First-principles data

Pd diffusion along the Σ7 (321)[-111] symmetric tilt grain boundary in fcc Au; DFT-r2SCAN (remark: this method missed its lab check); energy of the substitutional Pd above the most stable state of Pd there: 0.00 eV; energy of the pair of substitutional Pd and a vacancy on Au sites above the most stable state of Pd there: 0.34 eV; energy of the Pd interstitial or interstitialcy above the most stable state of Pd there: 0.62 eV